| Crystal | Functional | Remark | Result |
|---|---|---|---|
| amorphous Se0.5Ge0.36Si0.14 | r²SCAN+rVV10 | a learned potential made the glass | ρ 4.288 g/cm3; elastic modulus 28.3 GPa; mean coordination number 3.00; mean bond length ⟨d⟩ 2.441 angstrom; ΔE_f -0.173 eV/atom |
| amorphous Hf57Al26La17 oxynitride with 29% N | r²SCAN with HSE06's shift | a learned potential made the glass | theoretical optical band gap (Tauc) 3.86 eV; refractive index n at λ = 633 nm 2.181 |
| amorphous Te0.6Ge0.18Si0.16Sn0.06 | r²SCAN+rVV10 | a learned potential made the glass | ρ 4.979 g/cm3; elastic modulus 21.4 GPa; mean coordination number 2.76; mean bond length ⟨d⟩ 2.652 angstrom; ΔE_f 0.00861 eV/atom |
| amorphous Ge0.47Te0.37Se0.16 | r²SCAN+rVV10 | a learned potential made the glass | ρ 5.249 g/cm3; elastic modulus 26.6 GPa; mean coordination number 2.96; mean bond length ⟨d⟩ 2.649 angstrom; ΔE_f 0.00750 eV/atom |
| amorphous indium zinc tin oxide (Zn/(In+Zn+Sn) = 0.3, Sn/(In+Zn+Sn) = 0.25) | r2SCAN | a learned potential made the glass | static relative permittivity 15.3 |
| amorphous Ti0.5Si0.37Y0.13O1.94 | r²SCAN+rVV10 | a learned potential made the glass | ρ 3.463 g/cm3; elastic modulus 97.7 GPa; mean coordination of the cations 5.04; mean bond length ⟨d⟩ 1.898 angstrom; ΔE_f -3.23 eV/atom |
| amorphous As0.44Se0.33Ge0.16P0.07 | r²SCAN with HSE06's shift | a learned potential made the glass; this method failed a lab check: Tauc gap, between like materials | theoretical optical band gap (Tauc) 1.11 eV |
| amorphous silicon lanthanum yttrium oxynitride (Si0.57La0.37Y0.06O0.93N0.57) | r2SCAN | a learned potential made the glass | static relative permittivity 14.7 |